Calculated properties

Task: estimate the SCAN result for Li2GeBr4 [I4/mmm] (remark: doubtful: it includes the strain energy of another functional's geometry).
Answer: formation enthalpy -1.1 eV per atom

Q: What does DFT (r2SCAN) give for SrRh2Si2 [I4/mmm]?
A: The atomic volume is 18 A^3/atom.

Q: What does hybrid DFT (HSE06) give for PbCd3SeTe3 [Pmm2] (+0.5% biaxial strain in the (001) plane)?
A: The distance from Se to its farthest first-shell neighbor is 2.932 Å and the strain along the (001) plane normal is -0.692 %.

Q: What does rev-vdW-DF2 give for SnSi4C [P3m1] ((0001) biaxial strain, ε = -2%)?
A: The mean density of states in a window of roughly ±0.4 eV centred on EF is 0.246 states/eV per atom and the average in-plane stress (σxx + σyy)/2 (tensile > 0) is -3.020 GPa.

Task: estimate the optPBE-vdW result for LiTiCoSn [F-43m].
Answer: atomic volume 14 A^3/atom

Q: What does vdW-DF-cx give for Fe5CoSi2 [P-4m2]?
A: The mean density of states in a window of roughly ±0.2 eV centred on EF is 0.550 states/eV per atom, the spin polarization ratio near the Fermi energy is 16.03 % and the max. atomic spin moment ms is 2.489 μ_B.

Q: What does DFT (PBEsol) give for beta-TaNO [P21/c] (at 10 GPa)?
A: The conduction-band effective mass is 0.72 m0.

Task: estimate the DFT (PBEsol) result for PtSi4 [Ccce] (pressure: 2.5 GPa).
Answer: mean density of states in a window of roughly ±0.2 eV centred on EF 0.109 states/eV per atom

Q: What does DFT-LDA give for BaPbCl4 [P4/mmm]?
A: The bulk elastic modulus is 51 GPa.

Task: estimate the DFT-LDA result for VSnPtS6 [P3m1].
Answer: max. atomic spin moment ms 1.072 μ_B

Task: estimate the hybrid DFT (HSE06) result for CuTa2W5 [Pm] (using the TiTa2W5 cell parameters).
Answer: mean density of states in a window of roughly ±0.2 eV centred on EF 0.455 states/eV per atom

Task: estimate the DFT (r2SCAN) result for dimanganese nitride (Mn2N) [P-31m].
Answer: C13 135.6 GPa, C33 380.8 GPa, C44 125.4 GPa, max. atomic spin moment ms 2.512 μ_B, ν (Hill average) 0.265 and polycrystalline longitudinal sound velocity 7.345 km/s
Measurements on Mn2N (orthorhombic, Pbcn) find an ordered moment of 1.6 μB (for Mn, 120 K).